Task: estimate the r2SCAN meta-GGA result for NiPtSi [#194] (pressurized to 10 GPa).
Answer: DOS at EF 0.455 states/eV per atom

Task: estimate the DFT (PBEsol) result for Nb5Ta5Ge6 [#8].
Answer: formation enthalpy -0.49 eV per atom

Task: estimate the GFN1-xTB (tight binding) result for MoWNb2S8 [#25] (+2% biaxial strain parallel to (010)) (remark: doubtful: it relaxed to a cell whose proportions differ from the given one's by over 8%).
Answer: V/N 17.0 Å^3/atom

Q: What does optB86b-vdW give for Nb2Ta2AsP3 [#25] (+1.2% uniaxial deformation along [100]) (remark: doubtful: the k-mesh, or the interpolation on it, may be too coarse)?
A: The average DOS within approximately ±0.2 eV of the Fermi level is 0.123 states/eV per atom.

Task: estimate the DFT (PBE) result for Cr2BiInO6 [#146].
Answer: formation enthalpy -1.54 eV per atom

Q: What does DFT (PBEsol) give for Ta3Nb3CN5 [Cm] (+1.6% biaxial strain in the (001) plane, other dimensions held)?
A: The average distance from each atom to its closest neighbor is 2.199 Å, the shortest N–neighbor distance in the first coordination shell is 2.184 Å and the maximum first-shell N–neighbour separation r_max is 2.250 Å.

Task: estimate the DFT-LDA result for Al3Ga3N2P4 [#8] (-1.6% biaxial strain parallel to (010)).
Answer: strain-induced change in total energy 5.734 meV/atom and average of the two in-plane principal stresses (tension taken as positive) -3.453 GPa

Task: estimate the DFT (PBEsol) result for Co6NbTi [#123] (-1.5% biaxial strain parallel to (001)).
Answer: V/N 11.1 Å^3/atom